With r2SCAN, we obtain for Mn impurity at the (11-24) symmetric tilt boundary with [1-100] tilt axis in hexagonal close-packed Ru (most energetically favourable site, 1 impurity atom per 0.65 nm²) a shortest Mn-Ru distance from the solute of 2.73 Å, a Bader charge of the Mn solute of 0.74 e, a Hirshfeld magnetic moment of the Mn solute of 3.70 μB and a Voronoi volume of the Mn solute of 15.8 Å³.